{"formula": "amorphous In-Zn mixed oxide with a molar In-to-Zn ratio of 1:3", "case": "Zn atom (bonded to 5 O; 2.92 Å from the defect) at interstitial H (charge -1; as a hydroxyl; nearest metals Zn at 2.4 Å, Zn at 2.9 Å, In at 2.9 Å, Zn at 2.9 Å and In at 3.0 Å)", "xc": "r2SCAN", "remark": "such values missed their lab check; a learned potential made the glass; it may ionize in a larger cell; metals trap two of the electrons, and in HSE06 such forms are almost never as stable as charge +1; includes a lasting rearrangement of the glass", "quadrupole coupling C_Q of ⁶⁷Zn [MHz]": 20.4, "field-gradient asymmetry η": 0.56}